DFT results

At the sX-LDA level, In3Al2GaSb6 [P31m] shows a calculated electronic band gap of 0.6 eV.
At the CAM-B3LYP level, Mg2PbSiAs4 [I-4] (remark: without LO-TO splitting) shows an ω_max(Γ) of 390 cm^-1.